Calculated properties

[PET-MAD-S 1.6 (machine-learned potential)] AlW4Se8 (space group F-43m) (remark: doubtful: the cell is unstable against strain in DFT): bulk modulus = 94 GPa
[rVV10] Bi2TeSe2 (space group Cm): bulk modulus = 34 GPa
[MACE-MPA-0 (machine-learned potential)] ZnMgCu7Ca3 (space group R3m): bulk modulus = 61 GPa
[PET-OMat-S (machine-learned potential)] LaYIrGa (space group Amm2): bulk modulus = 75 GPa
[PET-OMat-S (machine-learned potential)] Zn4Ca4As3PH4 (space group Cm): bulk modulus = 54 GPa
[PET-OMat-S (machine-learned potential)] Ga4CoRh3 (space group P4/mmm): bulk modulus = 172 GPa
[MACE-MPA-0 (machine-learned potential)] AgMgBa (space group Pnma): bulk modulus = 19 GPa
[PET-OMat-S (machine-learned potential)] AlFeCu2O4 (space group P-3m1): bulk modulus = 144 GPa
[PET-MAD-S 1.6 (machine-learned potential)] Cu5Pd4 (space group Immm): bulk modulus = 152 GPa
[PET-OMAD-S (machine-learned potential)] Sc4AsSe4 (space group I4/m): bulk modulus = 64 GPa
[PBEsol] Pt18Fe4CrV (space group I4/mmm) (remark: not the ground state): bulk modulus = 262 GPa
[MACE-MPA-0 (machine-learned potential)] CrW2V5 (space group I4/mmm): bulk modulus = 250 GPa
[PBEsol] In4PdSr (space group Cmcm): bulk modulus = 58 GPa
[MACE-MPA-0 (machine-learned potential)] AgCuUSr2S5 (space group Cm): bulk modulus = 44 GPa
[PET-OMat-S (machine-learned potential)] Ni2W (space group Immm): bulk modulus = 242 GPa
[r2SCAN] ordered Bi3Sb2Se0.5S0.5 (space group C2/m): bulk modulus = 58 GPa
[PBEsol] Mo5Nb2Ta (space group I4/mmm): bulk modulus = 247 GPa
[SevenNet-l3i5 (machine-learned potential)] ordered In0.75Ga0.25P0.25Sb0.75 (space group Cm): bulk modulus = 43 GPa
[HSE06] CaIr4Zn8 (space group I4/mmm): bulk modulus = 129 GPa
[r2SCAN] Sc4YGd3O12 (space group Pm): bulk modulus = 178 GPa
[PET-MAD-S 1.6 (machine-learned potential)] GaPdF6 (space group P-1): bulk modulus = 42 GPa
[PBEsol] Pd4As (space group P-421c): bulk modulus = 179 GPa
[PET-MAD-S 1.6 (machine-learned potential)] Ir4TiSc3 (space group P4/mmm): bulk modulus = 167 GPa
[SevenNet-0 (machine-learned potential)] Ni2CoMoSi5 (space group Imm2): bulk modulus = 170 GPa